First-principles data

formula	symmetry	system	experiment	theory	remark	result
HNiOCl	P63mc, hexagonal	(11-20) surface plane, 6.6-Å-thick slab	-	HSE06 hybrid DFT	-	CBM depth below vacuum 3.64 eV
PbSnSSe	P2/m, monoclinic	Sn_S[0], 32-site supercell, all Δμ = 0 relative to the elemental phases	-	r2SCAN+SOC	doubtful: it includes the strain energy of another functional's geometry	defect formation enthalpy ΔHf 1.90 eV
SrAgGa6	P4/mmm, tetragonal	-	-	DFT-LDA	doubtful: it includes the strain energy of another functional's geometry	E_f -0.30 eV atom⁻¹
InSiTe3	P-31m, trigonal	-	-	evGW0@r2SCAN	-	calculated largest gap near EF 0.952 eV; calculated HOMO-LUMO gap 0.952 eV
RhCu5	C2/m	-	-	r2SCAN meta-GGA	-	length of lattice vector a 7.987 Å; cell parameter along the b axis 3.659 Å; unit-cell edge length c 5.116 Å; crystallographic density Dx 9.765 g/cm^3; average nearest-neighbor distance ⟨dNN⟩ 2.525 Å; β angle of the conventional unit cell 106.9 degrees
orthorhombic CaTiO3	-	Zr_Ti, 1 in every 8 substituted	undoped CaTiO3 (perovskite, Pnma): band gap 3.49 eV (commercial sample)	TM	-	calculated largest gap near EF 2.629 eV; calculated HOMO-LUMO gap 2.629 eV
Sr3TiAl2O9	P-3m1	-	-	HSE06 hybrid DFT	-	density of states within about 0.4 eV of the Fermi energy 0.405 states/eV per atom
La4Br5Cl	C2/m	(010) surface, 4.0 Å film	-	TM	doubtful: it includes the strain energy of another functional's geometry	surface energy 0.57 J m-2
IrRuO4	P21/c, monoclinic	-	-	MACE-MPA-0 (machine-learned potential)	-	volume per atom 10.1 Å³ per atom
Ti2V2Mn	I4/mmm	-	-	DFT (PBEsol)	-	volume per atom 13.6 Å³ per atom
Sc5CuS8	F-43m, cubic	-	-	PET-MAD-S 1.6 (machine-learned potential)	-	compression modulus 75 GPa
Ru2ZnAl3	P4/mmm	Mg substituting for Zn, 1 in 4	-	DFT (PBEsol)	-	density of states within about 0.4 eV of the Fermi energy 0.336 states/eV per atom
Fe5Ge	P-3m1, trigonal	-	-	SevenNet-0 (machine-learned potential)	-	lowest zone-center optical phonon frequency (negative if imaginary) 120.8 cm^-1
Lu2O2Se	P63/mmc, hexagonal	V_Se[0], cell size N_atoms = 30	-	r2SCAN meta-GGA	-	average displacement of first-nearest-neighbor atoms away from the defect site -0.029 Å; maximum host-atom displacement Δr_max 0.029 Å
Sn2HfSiO6	R3, rhombohedral	-	-	rVV10	without LO-TO splitting	highest-frequency Γ mode without LO–TO splitting 670 cm^-1
PtSSe	R-3m, rhombohedral	substitutional vanadium on the platinum site, 1 in every 8 substituted	-	PET-OMat-S (machine-learned potential)	doubtful: it includes the strain energy of another functional's geometry	substitution energy E_sub -0.48 eV